First-principles data

r2SCAN+SOC predicts that Zr4O2SbS [P-6m2] (+2.25% shear strain between [0001] and [1-100]) has a DOS within ~0.2 eV of EF of 0.488 states/eV per atom, a strain energy Es of 1.946 meV/atom and a shear stress σs of 1.716 GPa.
DFT-HSE06 gives Hf₃Pd₂Pb₃ [P6̄2m] a computed band gap of 0.00 eV.
DFT-PBEsol gives Co3Ni3Sn2 [Pm] a computed band gap of 0.00 eV.
CHGNet 0.3.0 (machine-learned potential) gives TiSi₃NbC₅ [P3m1] (under uniaxial strain of +1% in the [0001] direction) a strain energy Es of 0.498 meV/atom and a uniaxial normal stress (compression negative) of 1.353 GPa.
DFT-PBEsol predicts that La₂Ir₄GaGe₃ [P4̄m2] has a frequency of the lowest Γ-point optical mode (negative values denote imaginary frequencies) of 56.15 cm^-1.
optB88-vdW gives Hf3Sn2 [P4/mbm] a frequency of the lowest Γ-point optical mode (negative values denote imaginary frequencies) of 48.15 cm^-1.
DFT-r2SCAN predicts that FeSi-type CoGe (+1.5% (111) biaxial strain, out-of-plane dimension fixed) has a mean nearest-neighbor separation of 2.359 Å, a min. Co–1NN distance of 2.344 Å and a maximum first-shell Co–neighbour separation r_max of 2.859 Å.
DFT-PBEsol predicts that VSTe [P2/m] (remark: doubtful: it includes the strain energy of another functional's geometry) has a formation enthalpy of -0.62 eV per atom.